Crystal; Case; Functional; Ru 4d share of the orbital emptied by vertical ionization [%]; Root-mean-square radius of the orbital emptied by vertical ionization [Å]
gaseous RuH2(CO); name: carbonyldihydridoruthenium; ωB97M-V//ωB97X-D3(BJ); 100; 1.0
gaseous Ru(cod); name: (1,5-cyclooctadiene)ruthenium; ωB97M-V//ωB97X-D3(BJ); 93; 1.2